Simulation summary

bare monoclinic HfO2(-111), F atom (bonded to C; one of 3 alike) of intact adsorbed CF4, coverage 0.76 per nm² | r2SCAN on r2SCAN+rVV10 geometries | Bader charge of F (ground state): -0.65 e | Bader charge of F (with the core hole, counting its charge): 0.10 e | adsorbate's gain of Bader electrons with the core hole (which overstates the charge transfer): 0.06 | range of the initial-state F 1s shifts over the like atoms (highest less lowest): 0.17 eV
amorphous HfO2 between TiN(001) electrodes with 5.2 more O per nm², added F atom (bonded to 1 Ti at 1.92 Å and 1 Hf at 2.61 Å with an angle of 129°; 1.9 Å into the amorphous HfO2 from the electrode's outer plane) at F on O's site (1.9 Å into the amorphous HfO2 from the electrode's outer plane) in a stack | r2SCAN (remark: one small model of the interface; the stack has a lower, rebuilt form) | Bader charge of F (ground state): -0.75 e | gain of electrons on the atom with a core hole (in the bands within about 1 eV of the Fermi level): 0.00
Ir(111)-(2×2) with 0.25 ML of O in fcc sites, F atom (bonded to B, and to Ir of the surface) of intact adsorbed BF3, coverage 0.98 per nm² | r2SCAN on r2SCAN+rVV10 geometries (remark: a bond of the surface opens) | Bader charge of F (ground state): -0.75 e | Bader charge of F (with the core hole, counting its charge): -0.05 e | adsorbate's gain of Bader electrons with the core hole (which overstates the charge transfer): 0.29
alpha-quartz O2Si (P3221), F–P defect pair (F_O–P_Si), charge 0, atom: F with 1 Si at 1.58 Å, part of the defect | r2SCAN | Bader charge of F (ground state): -0.84 e
2H-MoS2 (P63/mmc), F on S's site next to interstitial H, 2H polytype, at the measured lattice, charge 0, atom: F with 2 Mo at 2.16 Å and 2 S at 2.68 Å, part of the defect | r2SCAN | Bader charge of F (ground state): -0.71 e
cubic CaF2 (Fm-3m), Ca vacancy (V_Ca), charge -2, atom: F with 3 Ca at 2.25 Å, 2.6 Å from the defect | r2SCAN | Bader charge of F (ground state): -0.83 e | change in the Bader charge of F (from the perfect crystal): 0.02 e
bare, unpassivated amorphous InGaZnO4, F atom (bonded to C; F-C 1.33 Å; one of 3 alike) of intact adsorbed hexafluoroacetylacetone (enol), coverage 0.86 per nm² | r2SCAN on r2SCAN+rVV10 geometries (remark: one small patch, and a learned potential made the glass; at best metastable, as a reacted form is lower; a bond of the surface opens) | Bader charge of F (ground state): -0.66 e | Bader charge of F (with the core hole, counting its charge): 0.07 e | adsorbate's gain of Bader electrons with the core hole (which overstates the charge transfer): 0.13 | range of the initial-state F 1s shifts over the like atoms (highest less lowest): 0.25 eV
fluorinated α-Al2O3(1-102), with 8.2 terminal F and 8.2 bridging F per nm², surface F atom (bonded to 3 Al; 1.5 Å below the surface's top heavy atom; one of 10 alike) | r2SCAN on r2SCAN+rVV10 geometries (remark: the surface is metastable, as it has a lower form) | Bader charge of F (ground state): -0.89 e | Bader charge of F (with the core hole, counting its charge): -0.09 e
clean C54-TiSi2(001) slab, F atom (bonded to Ti of the surface; one of 2 alike) of reacted F2 (split into 2 × F (on Ti)), coverage 0.64 per nm² | r2SCAN on r2SCAN+rVV10 geometries (remark: the thin slab distorts; the surface is metastable, as it has a lower form; other products may be lower) | Bader charge of F (ground state): -0.68 e | Bader charge of F (with the core hole, counting its charge): -0.01 e | adsorbate's gain of Bader electrons with the core hole (which overstates the charge transfer): 0.34
Ru(0001), with a full layer of H in fcc hollows, F atom (in HF, which has no bond to the surface; bonded to H) of reacted atomic F (turned into HF (with H from the slab, with no bond to the surface)), coverage 0.99 per nm² | r2SCAN on r2SCAN+rVV10 geometries (remark: other products may be lower; a charge-transfer final state, so the main line may lie higher) | Bader charge of F (with the core hole, counting its charge): -0.13 e | adsorbate's gain of Bader electrons with the core hole (which overstates the charge transfer): 0.44